[PET-OMAD-S (machine-learned potential)] NaRbBi₂S₄ (space group C2): volume = 28.0 Å³ per atom
[DFT (r2SCAN)] PdFeOTe (space group P4/nmm), under 1.5 GPa pressure (remark: doubtful: it relaxed to a cell whose proportions differ from the given one's by over 8%): volume = 16.8 Å³ per atom
[DFT-PBEsol] CrRu3 (space group Pm-3m): volume = 12.9 Å³ per atom
[DFT-PBEsol] AgKH₂ (space group R3m): volume = 13.7 Å³ per atom
[PET-OMAD-S (machine-learned potential)] CaZn₂AlGa (space group F222): volume = 18.4 Å³ per atom
[DFT-PBEsol] CaAg2S2 (space group I41/amd): volume = 20.7 Å³ per atom
[optPBE-vdW] LiThNS (space group R3̄m): volume = 18.1 Å³ per atom
[hybrid DFT (HSE06)] MnGa₂In₆ (space group P6̄2m): volume = 23.8 Å³ per atom
[DFT-PBEsol] Cd₂GeTe₄ (space group I4̄): volume = 31.9 Å³ per atom
[DFT (r2SCAN)] Mg3AgCu2 (space group P4/mmm): volume = 16.1 Å³ per atom
[DFT (LDA)] NbCdI₄ (space group C2/m): volume = 31.4 Å³ per atom
[PET-OMat-S (machine-learned potential)] Zr₂VC₃ (space group I4/mmm): volume = 11.8 Å³ per atom
[SevenNet-l3i5 (machine-learned potential)] MgZn2Sc2O6 (space group R3m): volume = 12.6 Å³ per atom
[SOGGA11] Rb₂TeBr₄I₂ (space group I4/m): volume = 52.2 Å³ per atom
[hybrid DFT (HSE06)] MgZn₄Se₃Te₂ (space group R3m), under biaxial strain of +2% in the (0001) plane: volume = 27.0 Å³ per atom
[DFT (r2SCAN)] Ti₃Cu₄Si₂ (space group P6̄2m): volume = 13.5 Å³ per atom